First-principles data

Task: estimate the r²SCAN result for oxygen grain boundary diffusion in fcc copper at the Σ9 (221)[11̄0] symmetric tilt GB (remark: this method missed its lab check).
Answer: segregation energy relative to the most stable site in bulk Cu (negative = favourable) -0.91 eV

Q: What does r2SCAN+rVV10 give for the ligand transfer F* + SOCl2 → Cl* + SOFCl, which hands Cl to a top Si atom (originally bonded to 3 O and 1 F) on amorphous SiO₂ with 4.1 F/nm² (1.45 nm² slab cell) (remark: not checked against measurements; one patch of a glass that a learned potential made; the surface is metastable, as it has a lower form)?
A: The E_ads of the reactant prior to reaction (more negative = stronger binding) is -0.48 eV, the ΔEr from isolated reactants to desorbed products is 0.52 eV, the ΔE_rxn (separated reactants → adsorbed products, before desorption) is 0.09 eV and the ΔE_des of the gaseous product is 0.43 eV.

Q: What does RPBE ΔSCF on r2SCAN+rVV10 geometries give for an O atom (in C3H7O; bonded to C, and to 3 Ta of the surface) of reacted iPrOH (split into C3H7O (on Ta) and H (on Ta)) on clean Ta(110) (surface coverage 0.81 nm⁻²) (remark: other products may be lower)?
A: The BE(O 1s) relative to the Fermi edge with single-line experimental calibration is 532.18 eV.

Q: What does r2SCAN+rVV10 on rescaled rev-vdW-DF2 geometries give for inward diffusion of N at the Al-terminated NiAl(100) surface (the most weakly bound atom of an adsorbed layer of 4.5 N atoms/nm² (3 per cell), with the others left on the surface, from its most stable site on the surface to that up to 2.15 Å deep) (remark: not checked against measurements)?
A: The overall ΔE‡ (no ZPE correction) is 2.12 eV.

Task: estimate the rev-vdW-DF2 result for the reaction HCOOH* → HCO* + OH* on Rh(211) precovered with 1.7 (Cp) per nm² (slab cell with a surface area of 1.78 nm²) (remark: the search may have missed a lower arrangement of the layer).
Answer: dTS(C-O), breaking bond 1.98 Å, magnitude of the TS imaginary frequency with the slab atoms held fixed 285 cm^-1, net atomic Bader charges summed over the adsorbate in the transition state -0.65 e and ZPVE correction to the forward barrier height -0.06 eV

Q: What does r2SCAN ΔSCF on r2SCAN+rVV10 geometries give for a surface Si atom (bonded to 2 Si and Ge, and to S of the adsorbate; 0.7 Å below the adsorbate-free surface's top heavy atom) beside intact adsorbed EtSH on clean p(2×2)-reconstructed Si₀.₅Ge₀.₅(100) surface with asymmetric dimers (surface coverage 0.82 nm⁻²) (remark: its lab check passed, but had no case like this; one random arrangement of the alloy)?
A: The Si 2p3/2 core ionization energy (relative to the vacuum level of the surface with no adsorbate, calibrated using one experimental peak) is 104.69 eV, the ΔBE(Si 2p3/2) vs. the substrate peak is 0.48 eV, the initial-state component of the Si 2p3/2 binding energy shift with respect to the substrate line is 0.36 eV and the Si 2p3/2 final-state shift vs. the substrate line is 0.12 eV.

Task: estimate the r2SCAN on HSE06 geometries result for interstitial platinum in hexagonal gallium nitride (charge +3, spin 1/2, about C1 symmetry, nucleus: N with 4 Ga at 1.98 to 2.03 Å and 1 Pt at 2.37 Å, 2.37 Å from the atom with the most spin) (remark: this charge is never the stable one).
Answer: e²Qq/h (¹⁴N) 1.06 MHz and integrated spin magnetization in the atom's Voronoi volume 0.158 electrons

Q: What does r2SCAN+rVV10 give for the band of the O-H stretch of OH bonded to two Hf (one mode per cell) at the reacting site before the step O-H* + (O)2HfCl2* → (O)3HfCl* + HCl (earlier: HfCl4 binds at O-H and loses Cl as HCl, then the grafted group loses Cl as HCl to another O-H; one surface proton had also moved) on hydroxylated m-HfO₂(001) (7.6 μ-OH per nm²) (1.1 nm² per periodic cell) (remark: not checked against measurements)?
A: The infrared intensity per cell for polarization perpendicular to the surface is 7.2 km/mol.

Q: What does HSE06 ΔSCF on r2SCAN geometries give for an In atom (neighbours O at 2.04, 2.07, 2.13, 2.23, 2.33 and 2.59 Å; nearest metal Ga at 3.15 Å; 2.71 Å from the defect) at interstitial H (charge +1; as a hydroxyl; nearest metals Ga at 2.5 Å, Ga at 2.7 Å, Ga at 2.7 Å, In at 2.7 Å and Ga at 3.3 Å) in amorphous In-Ga-O with In:Ga = 1:2 (remark: not checked against measurements; a learned potential made the glass; without the cell's charged background, about 0.2 eV higher per unit of positive charge)?
A: The In 3d core-level binding energy shift relative to the In average in the defect-free film is 0.01 eV.

Task: estimate the r2SCAN+rVV10 result for the removal of one surface atom as SrCl2(g) on tetragonal SrTiO₃(001) (TiO₂ termination), clean at the outset, carrying 7.4 adsorbed HCl per nm² (1.21 nm² slab cell) (remark: not checked against measurements; a rebuilt layer, which a real surface needn't reach; an upper bound).
Answer: E_removal (easiest site found, any ligands from the surface) 3.90 eV

Task: estimate the RPBE ΔSCF on r2SCAN+rVV10 geometries result for a C atom (in C9H21O3Ti; bonded to H, O and 2 C; one of 3 alike) of the adsorbed product of the step Ti(OiPr)4 → Ti(OiPr)3* + OiPr* on bare, unpassivated (100) TiN (surface coverage 0.86 nm⁻²) (remark: its lab check passed, but had no case like this; not fully relaxed in its magnetic state; the product may have lower forms; the hole is probably overscreened in this small cell).
Answer: BE(C 1s) relative to the Fermi edge with single-line experimental calibration 287.65 eV

Task: estimate the PBE0-D3(BJ)/SMD//B3LYP-D4 result for Si-Si bond cleavage in the anion SiF₃-SiH₂BH₃⁻ by OH⁻ in aqueous solution (B-doped Si cluster model) (1 M etchant, 3 more waters treated explicitly, associative channel) (remark: this method missed its lab check; continuum solvation is poor at so high a charge).
Answer: Gibbs free energy barrier at 25 °C (largest rise from the reactants or any preceding minimum) 118.2 kJ/mol and log10 of the Eyring rate constant per bond (s⁻¹) at 25 °C and 1 M etchant -7.9

Q: What does HSE06 give for F at an O vacancy near the interface of SiO₂ with Si-strained Si₀.₇₅Ge₀.₂₅(001) (located in Si₀.₇₅Ge₀.₂₅, interface 1 at a distance of 0.3 Å) (remark: one site in one model; shallow levels aren't counted)?
A: The equilibrium charge state with EF = E_VBM of Si₀.₇₅Ge₀.₂₅ is 1 e and the lowest-energy charge state with the Fermi level at the Si₀.₇₅Ge₀.₂₅ CBM is -1 e.

Q: What does rev-vdW-DF2 give for the reaction Ru(CH2CHCH2)2(cod)* → Ru(cyclo[CCH2CH2CHCHCH2CH2CH])(CH2CHCH2)2* + H* on Ru(0001) precovered with 7.5 O per nm² (1.59 nm² cell, cod: 1,5-cyclooctadiene) (remark: this method missed its lab check on clean surfaces' barriers; the barrier may be too high, as the path starts above the reactants' lowest state)?
A: The forward barrier Ea,fwd, referenced to the adsorbed reactant is 1.39 eV and the transition-state energy relative to that on the clean surface, both referenced to the gas phase is 0.65 eV.

Q: What does rev-vdW-DF2 give for a 4-atom Sb cluster on bare wurtzite ZnO(10-10) (unreacted with the surface) (remark: the same calculation in r2SCAN+rVV10 missed its lab check; the flat form isn't level)?
A: The relative energy of the upright or heaped isomer with respect to the flat-lying isomer is 0.32 eV.

Task: estimate the HSE06 result for gallium on the phosphorus site in zincblende gallium phosphide (F4̄3m, cubic) (charge +1, spin 3/2, about Td symmetry, nucleus: Ga with 4 P at 2.35 to 2.37 Å, 5.97 Å from the atom with the most spin, mean of 12 alike) (remark: the ground state is unsure; the isotropic part lacks core polarization).
Answer: ⁶⁹Ga isotropic hyperfine coupling 11.4 MHz and ⁶⁹Ga anisotropic hyperfine parameter b (A∥ = a + 2b) 1.99 MHz

Q: What does r2SCAN+rVV10 give for one Cs atom on a free-standing octahedral (1T) TiS₂ monolayer missing one S atom from the upper face and a nearest S atom from the lower face (remark: this method missed its lab check; the empty opening is metastable)?
A: The adsorption energy at the most stable site, relative to the isolated atom (positive = bound) is 3.47 eV, the transition-state energy for penetration relative to the free atom is 0.03 eV, the energy relative to bulk Cs at its deepest site is -2.69 eV, the transition-state energy of through-layer migration, bulk cesium as reference is 0.81 eV, the energy change from an adatom on the pristine sheet to the most stable site is 0.18 eV and the relative energy of the pass-through transition state (zero: adatom on pristine sheet) is 3.67 eV.

Task: estimate the transition-state theory with Eckart tunneling on r2SCAN-D4//ωB97X-D3(BJ) result for the gas-phase reaction Ru(acac)2(CO) + SiH3NHSiH3 → RuH(N(SiH3)2)(acac)2(CO) (second reactant: a molecular model of an imide bridge; surface modeled: silicon nitride; acac: acetylacetonate) (remark: not checked against measurements).
Answer: log10 k_HPL at 100 °C (k in cm³/molecule/s) -28.5, log10 k_HPL at 200 °C (k in cm³/molecule/s) -25.9, log10 k_HPL at 300 °C (k in cm³/molecule/s) -24.2 and log10 k_HPL at 400 °C (k in cm³/molecule/s) -22.9

Q: What does r2SCAN ΔSCF on r2SCAN+rVV10 geometries give for a surface In atom (bonded to 5 O, and to F of the adsorbate; 1.4 Å below the adsorbate-free surface's top heavy atom; one of 2 alike) beside the adsorbed product of the step O-H* + WF6 → O-WF5* + HF on hydroxylated bixbyite In₂O₃(111) surface with 3.4 bridging OH groups per nm² (surface coverage 0.56 nm⁻²) (remark: its lab check passed, but had no case like this; the product may have lower forms)?
A: The ΔBE(In 3d5/2) vs. the substrate peak is 0.34 eV, the initial-state component of the In 3d5/2 binding energy shift with respect to the substrate line is 0.24 eV and the In 3d5/2 final-state shift vs. the substrate line is 0.10 eV.

Q: What does RPBE ΔSCF on r2SCAN+rVV10 geometries give for a Si atom (in C2H7NSi; bonded to H and N, and to O and Ir of the surface) of reacted SiH3(NMe2) (split into C2H7NSi (on Ir and O), H (on Ir) and OH (with O from the slab, with no bond to the surface)) on Ir(111) surface with a 1/4 ML (2×2) oxygen overlayer in fcc hollow sites (surface coverage 0.98 nm⁻²) (remark: not checked against measurements; other products may be lower)?
A: The core-level Si 2p3/2 binding-energy shift (relative to Si bonded to 3 H and N in gaseous SiH3(NMe2), after adding the adsorbate-free surface's work function) is -0.90 eV.

Q: What does r²SCAN give for a Si dangling bond (backed by one Ge, one O and one Si) with Sb in place of the Si near the interface of HfO2/SiO2 on Si0.5Ge0.5(001) strained to Si (0.6 Å into the Si0.5Ge0.5 from interface 1, the upper (001) face of Si0.5Ge0.5 against SiO2) (remark: one site in one model; shallow levels aren't counted)?
A: The sole stable charge state within the Si₀.₅Ge₀.₅ band gap is 0.00 e.

Task: estimate the optB86b-vdW on r2SCAN geometries result for interstitial tantalum in orthorhombic titanium monosilicide (Pnma, orthorhombic) (remark: not checked against measurements; it pushes an atom of Ti off its site).
Answer: solution energy of Ta relative to bulk Ta 5.38 eV

Task: estimate the harmonic transition-state theory on optB88-vdW//rev-vdW-DF2 result for Al(CH₃)₂Cl* → Al(CH₃)₂* + Cl* on Al-terminated Al₃Ta(110) with 8.6 Cl nm⁻² preadsorbed (slab cell with a surface area of 1.4 nm²) (remark: the same calculation in rev-vdW-DF2 missed its lab check on clean surfaces' barriers; the layer has a lower arrangement that the search missed; the surface itself rearranges; the layer rearranges into a higher form than its reference, and a lower one may exist; may include a further rebuilding of the surface; may be too fast, as any rise to the separated fragments isn't counted).
Answer: log10(sr) at 300 °C, with sr the reactive sticking coefficient without blocking by the layer -19.6

Task: estimate the HSE06 result for V_O with 2 N substituting for 2 adjacent O, near the amorphous SiO₂/amorphous InGaZnO₄ interface (6.4 angstroms inside the InGaZnO₄ (amorphous) from interface 1) (remark: one site in one model; a nearby site is lower; a lower state of another sort isn't counted; a lower structure may be missing; the defect moves or rebonds away from this site; an unsure charge correction; not checked against measurements).
Answer: ΔE_pass vs. gas-phase N₂ and O₂ molecules, negative if exothermic, EF at the mid-gap of a-InGaZnO₄ 3.22 eV

Task: estimate the DD-RSH-CAM result for Li on Zn's site in MgZnO2 (Pmc21) (an ordered alloy) (remark: the host's gap may be too wide; this method missed its lab check).
Answer: trap level Et − Ev (+1/0) 1.52 eV, trap depth Ec − Et (+1/0) 4.21 eV, trap level Et − Ev (0/-1) 2.36 eV and trap depth Ec − Et (0/-1) 3.37 eV

Q: What does r2SCAN on HSE06 geometries give for a pair made of yttrium-site hafnium and yttrium-site hafnium in bixbyite yttrium oxide (charge -1, spin 1/2, on the Y site with 6 O at a mean 2.28 Å and the Y site with 6 O at a mean 2.28 Å, about C1 symmetry, nucleus: Hf with 5 O at 2.07 to 2.26 Å, part of the defect, 3.88 Å from the atom with the most spin) (remark: hardly checked against measurements for such a metal; the isotropic part lacks core polarization)?
A: The isotropic hyperfine coupling constant of ¹⁷⁷Hf is 0.17 MHz and the dipolar ¹⁷⁷Hf hyperfine coupling constant T (A∥ = a_iso + 2T) is 0.38 MHz.

Task: estimate the HSE06 on r2SCAN geometries result for an O atom (bonded to 1 Ga and 3 Zn; 3.00 Å from the defect) at an O vacancy holding one H (charge -1; as H on metal; the missing O was bonded to 2 In and 1 Zn; nearest metals In at 1.8 Å, In at 1.9 Å, Zn at 2.2 Å, Ga at 3.3 Å and Zn at 3.5 Å) in a-InGaZnO₄ (cooling rate 3 K/ps) (remark: such values missed their lab check; a learned potential made the glass; it may ionize in a larger cell; metals trap two of the electrons, and in HSE06 such forms are almost never as stable as charge +1).
Answer: C_Q (e²qQ/h) of ¹⁷O -3.22 MHz

Task: estimate the RPBE//rev-vdW-DF2 result for the MoSi₂(110) surface step SiBrCl(a) → SiBr(a) + Cl(a) (tetragonal phase, Mo/Si-terminated) (remark: not checked against measurements).
Answer: reaction energy for separately adsorbed reactants and products -0.14 eV

Task: estimate the r2SCAN+rVV10 result for a bilayer of MoSiGeN4 (N-Ge-N-Mo-N-Si-N from the bottom) on WSi2N4 with its upper layer shifted 7/12 of the cell's long diagonal from AbBcBbA AcCbCcA stacking (sites lettered from the bottom, anions in capitals, strained to a common lattice, AbBcBbA BaAcAaB is at 1/3) (remark: not checked against measurements).
Answer: energy relative to AbBcBbA BaAcAaB stacking 40.37 meV per unit cell, spacing of the atomic planes bounding the van der Waals gap 3.048 Å and potential step (top vacuum minus bottom vacuum) 561.6 mV

Q: What does r²SCAN give for an O atom (bonded to 3 In and 1 Ga; to 2 In and 1 Ga without the defect; 2.97 Å from the defect) at an O vacancy with one H 2.3 Å away (charge -1; as H on metal; the missing O was bonded to 3 In and 1 Ga; the metals nearest to the vacant site are Ga at 1.8 Å, In at 2.1 Å, In at 2.3 Å, In at 2.7 Å and Zn at 3.0 Å) in amorphous In-Ga-Zn oxide (In:Ga:Zn = 3:1:2) (remark: not checked against measurements; a learned potential made the glass; the structure isn't a minimum in HSE06; it may ionize in a larger cell; metals trap two of the electrons, and in HSE06 such forms are almost never as stable as charge +1; without the cell's charged background, about 0.2 eV higher per unit of positive charge; with the core hole its sign may differ)?
A: The initial-state contribution to the O 1s binding energy shift from the average over O atoms in the defect-free film is 0.34 eV and the initial-state contribution to the O 1s binding energy shift, referenced to the same atom with no defect present is 0.37 eV.

Task: estimate the HSE06 on r2SCAN geometries result for a Zn atom (bonded to 4 O; 2.59 Å from the defect) at interstitial H (charge -1; as a hydroxyl; nearest metals Ga at 2.3 Å, Zn at 2.6 Å, In at 2.7 Å, Ga at 2.7 Å and Ga at 3.0 Å) in non-crystalline In–Ga–Zn oxide with [In]:[Ga]:[Zn] = 3:2:1 (remark: such values missed their lab check; a learned potential made the glass; it may ionize in a larger cell; metals trap two of the electrons, and in HSE06 such forms are almost never as stable as charge +1).
Answer: ⁶⁷Zn quadrupole coupling constant (C_Q) 26.6 MHz

Q: What does r2SCAN on r2SCAN+rVV10 geometries give for the reaction Si-C + H2S → Si-SH + H-C of one molecule with one Si-C bond in amorphous Si₄₂C₁₀O₆₄ cell representing H-free SiOC with 9 at.% C (lowest-lying among such bonds considered) (remark: the same calculation in r2SCAN+rVV10 missed its lab check on reaction energies; the glass is a bond-switching model)?
A: The ΔEr with respect to the isolated gas molecule and the empty glass host (exothermic if < 0) is -1.79 eV.